We ran r²SCAN on an O vacancy in the interfacial region between HfO2 and the Ga-terminated GaAs(001) substrate (5.7 Å into the amorphous HfO2 from interface 2, the lower cation-terminated (001) face of GaAs against HfO2, at a site bonded to 3 Hf) (remark: one site in one model; shallow levels aren't counted; includes a wider rearrangement of the stack; the defect moves or rebonds away from this site; a lower structure may be missing) and found that its stable charge state across the GaAs band gap is 2 e.